Calculated properties

[DFT-r2SCAN] Ni₁₂Al₄C (space group #123): mean Bader charge (Ni) = -0.56 e, mean Bader charge (Al) = 1.92 e, mean Bader charge (C) = -1.00 e
[DFT-r2SCAN] YCoNiB₂ (space group #119): field gradient Vzz (Ni) = -0.30 ×10²¹ V/m², field gradient's asymmetry (Ni) = 0.00, quadrupole coupling size (Ni) = 1.17 MHz, highest NQR line (Ni) = 0.586 MHz, field gradient Vzz (B) = 0.80 ×10²¹ V/m², field gradient's asymmetry (B) = 0.42
[DFT-r2SCAN] Zr₂FePtBi₂ (space group #122): bulk over shear modulus = 2.32, longitudinal sound speed = 4.32 km/s, transverse sound speed = 2.26 km/s, mean sound speed = 2.53 km/s, Debye temperature = 271 K, minimum lattice thermal conductivity = 0.64 W/(m K)
[DFT-r2SCAN] MoPd₂Au (space group #166): absorption of a small sphere in water (400 to 700 nm) = 12 μm²/μm³, absorption of a small sphere in water (700 to 1350 nm) = 3.4 μm²/μm³
[DFT-r2SCAN] Ca₃Au₂Al₇ (space group #166): states at the Fermi level = 0.38 per eV per atom
[DFT-r2SCAN] ScSn₃ (space group #63): states at Fermi level with spin-orbit coupling = 0.36 per eV per atom
[r²SCAN+rVV10] C₆H₄B₂O₄ (space group #61): energy of formation = -0.6 eV/atom
[r²SCAN+rVV10] RbYS₂ (space group #166): bulk modulus = 49 GPa
[r²SCAN+rVV10] C₁₂H₁₃NO₃S (space group #4): field gradient Vzz (N) = -8.64 ×10²¹ V/m², field gradient's asymmetry (N) = 0.39, quadrupole coupling size (N) = 4.27 MHz, highest NQR line (N) = 3.62 MHz, field gradient Vzz (S) = 17.8 ×10²¹ V/m², field gradient's asymmetry (S) = 0.99
[DFT-r2SCAN] La₂ScHfPt₂ (space group #72): nearest neighbours (Hf–Pt) = 2.68 Å, nearest neighbours (Sc–Pt) = 2.75 Å, nearest neighbours (La–Pt) = 2.90 Å
[DFT-r2SCAN] Fe₃Pd₄Cu₂ (space group #12): plasma frequency = 6.00 eV, rms Fermi velocity = 5.91 ×10⁵ m/s, resistivity times mean free path = 9.91 ×10⁻¹⁶ Ω m², lowest plasma frequency = 5.35 eV, highest plasma frequency = 6.95 eV, resistivity times mean free path along best axis = 6.25 ×10⁻¹⁶ Ω m²
[r²SCAN+rVV10] PuTeO5 (space group Pbcm): sizes of spin moments (with spin-orbit coupling, Pu) = 1.50 μB, net spin moment (with spin-orbit coupling) = 1.85 μB per formula unit